Computed values

Q: What does r2SCAN give for Zr2Se2S (C2/m)?
A: The specific surface energy of the easiest face in its most favourable termination is 0.45 J/m2 and the work function of the most stable termination of the lowest-energy surface is 4.07 eV.

Task: estimate the r2SCAN result for a single calcium impurity atom in Hf3 N4 Sc2 (P-3m1, trigonal).
Answer: Ca solution enthalpy 0.91 eV, Ca dissolution enthalpy under solute-saturated conditions 0.91 eV and ΔV per Ca atom 3.8 Å³

Q: What does r2SCAN+rVV10 give for Ca35 N12 Nb1 Te18 (P1, triclinic)?
A: The formation energy is -1.53 eV/atom.

Task: estimate the DD-r2SCANH with spin-orbit coupling result for O9 Sr4 Ta2 (P-3c1, trigonal).
Answer: calculated Eg 7.09 eV
As measured, O9 Sr4 Ta2 (cubic) has a band gap of 4.81 eV (powder).